Calculated properties

Sn2GeSiO8 (space group No. 65), under biaxial strain of -1.5% in the (010) plane, other dimensions fixed | DFT-PBEsol | mean distance to the nearest neighbour 1.840 Å | shortest distance from O to its first shell of neighbours 1.757 Å | longest distance from O to its first shell of neighbours 2.075 Å
Sr2TiHfO6 (space group Amm2), +2% biaxial strain in the (001) plane | DFT-PBE | energy relative to the unstrained cell 9.405 meV/atom | mean in-plane stress, positive in tension 5.659 GPa